DFT results

MoW3S8 in Pmm2, -2.4% biaxial strain in the (010) plane by PBE+D3(BJ) -> longest Mo–neighbour distance in the first coordination sphere 2.390 Å, ε⊥ (normal to the (010) plane) 0.817 %
RhRuAl2 in P4/mmm, on the lattice of RhCoAl2 by PBE -> average nearest-neighbor distance ⟨dNN⟩ 2.542 Å, avg. NN distance at the Ru site (8 neighbors) 2.542 Å
Cd5MgS3Se3 in P3m1 by r2SCAN -> orientationally averaged effective hole mass (harmonic average) 0.377 m_0
CuAg2Co in R3m, -1% uniaxial strain along [0001] by LDA -> atomic volume 13 Å³/atom